First-principles data

At the spin Monte Carlo level, CaLaNiFeO$_{6}$ (#7) shows a net spin S$_{net}$ as a fraction of the sum of the spin magnitudes of 100 %.